Simulation summary

At the optB86b-vdW level, 6-layer WS$_{2}$ in AbA BcB CaC BcB CaC AbA stacking (sites lettered from the bottom, anions in capitals) (remark: not checked against measurements) shows an interlayer distance between the facing atomic planes of layers 1 and 2 from the bottom of 3.067 angstrom, an interlayer distance between the facing atomic planes of layers 2 and 3 from the bottom of 3.065 angstrom, an interlayer distance between the facing atomic planes of layers 3 and 4 from the bottom of 3.065 angstrom, an interlayer distance between the facing atomic planes of layers 4 and 5 from the bottom of 3.066 angstrom and an interlayer distance between the facing atomic planes of layers 5 and 6 from the bottom of 3.067 angstrom.